Formula & Symmetry & System & Functional & Remark & Result \\
\hline
reaction Zr(cyclo[CCHCHCHCH])* → Zr* + cyclo[CCHCHCHCH]* on Si-terminated ZrSi2(021) (axes c < a < b) & - & - & r2SCAN+rVV10//rev-vdW-DF2 & the same calculation in rev-vdW-DF2 missed its lab check & activation energy (E_a) relative to the adsorbed reactant state 2.50 eV \\
ordered Hf0.5Zr0.5O2 & Pc, no. 7 & Mn dopant on a Hf site, net spin 2 μB at charge +1 and 3 μB at charge 0 & HISS & the spin is unsure; may be a broken-symmetry spin state; such values missed their lab check & reorganisation energy λ for q = +1, starting at the q = 0 equilibrium geometry 1.30 eV; Huang–Rhys factor for lattice relaxation after the charge-state change 0 → +1, evaluated in charge state +1 41; accepting-mode phonon energy ħΩ for charge state +1, along the +1/0 configuration coordinate 27 meV; reorganisation energy λ for q = 0, starting at the q = +1 equilibrium geometry 1.29 eV; Huang–Rhys factor for lattice relaxation after the charge-state change +1 → 0, evaluated in charge state 0 39; accepting-mode phonon energy ħΩ for charge state 0, along the +1/0 configuration coordinate 29 meV \\
amorphous In-Ga-Zn-O (In:Ga:Zn = 3:1:1) & - & O atom (bonded to 2 In and 1 Zn at 1.99 to 2.09 Å), defect-free, quenched sample 2 & r2SCAN with semicore states & such values missed their lab check; a learned potential made the glass; the sign means little, as η is near 1 & ¹⁷O quadrupole coupling constant (C_Q) 2.59 MHz \\
CO on the Si/Ti-terminated C54 TiSi2(131) surface (a < b < c setting) & - & - & detailed balance with unit sticking on RPBE//rev-vdW-DF2 & the same calculation in rev-vdW-DF2 missed its lab check on binding energies & log10 of the desorption rate constant in s⁻¹ at 200 °C 4.0; log10 of the desorption rate constant in s⁻¹ at 300 °C 6.2; log10 of the desorption rate constant in s⁻¹ at 400 °C 7.7 \\
amorphous In-Ga-Zn-O (In:Ga:Zn = 3:2:1) & - & O atom (bonded to 2 In and 1 Ga; 2.52 Å from the defect) at an O vacancy holding one H (charge -1; as H on metal; the missing O was bonded to 3 In and 1 Ga; nearest metals Ga at 1.6 Å, In at 1.7 Å, In at 2.3 Å, In at 2.5 Å and Ga at 3.7 Å) & LAK on r2SCAN geometries & such values missed their lab check; a learned potential made the glass; it may ionize in a larger cell; metals trap two of the electrons, and in HSE06 such forms are almost never as stable as charge +1 & ¹⁷O quadrupole coupling constant (C_Q) 4.95 MHz \\
amorphous In-Ga-Zn-O (In:Ga:Zn = 1:1:2) & - & O atom (bonded to 1 In, 1 Ga and 1 Zn; 2.66 Å from the defect) at an O vacancy (charge 0; the missing O was bonded to 2 Ga and 1 Zn; nearest metals Ga at 1.5 Å, Ga at 1.8 Å, Ga at 3.2 Å, Zn at 3.3 Å and Zn at 3.4 Å) & r²SCAN & such values missed their lab check; a learned potential made the glass; includes a lasting rearrangement of the glass & ¹⁷O quadrupole coupling constant (C_Q) -4.93 MHz; EFG tensor asymmetry 0.89 \\
amorphous InGaZnO4 & - & Ga atom (bonded to 4 O; 3.45 Å from the defect) at an O vacancy holding one H (charge -1; as H on metal; the missing O was bonded to 3 In; nearest metals In at 1.9 Å, In at 2.0 Å, In at 2.2 Å, Zn at 3.0 Å and In at 3.1 Å) & LAK on r2SCAN geometries & such values missed their lab check; a learned potential made the glass; it may ionize in a larger cell; metals trap two of the electrons, and in HSE06 such forms are almost never as stable as charge +1 & ⁷¹Ga quadrupolar coupling constant C_Q -23.1 MHz \\
cubic Y2O3 & Ia-3 & vacancy of Y, charge +2, spin 3/2, on the Y site with 6 O at a mean 2.28 Å, about C2 symmetry, nucleus: Y with 6 O at 2.22 to 2.32 Å, 2.29 Å from the atom with the most spin, mean of 2 alike & r2SCAN on HSE06 geometries & the state is in doubt; the ground state is unsure & Voronoi spin population of the atom -0.011 electrons \\